First-principles data

| Compound | Symmetry | System | Method | Energy relative to the unstrained cell [meV/atom] | Mean in-plane stress, positive in tension [GPa] |
|---|---|---|---|---|---|
| ZrSiS | P4/nmm | -2.4% biaxial strain in the (001) plane | MACE-MPA-0+D3(BJ) (machine-learned potential) | 22.08 | -9.280 |